{"compound": "AlLa2O6Ru", "space_group": "P2_1/c", "method": "r2SCAN", "rigidity modulus [GPa]": 67, "Young modulus [GPa]": 180}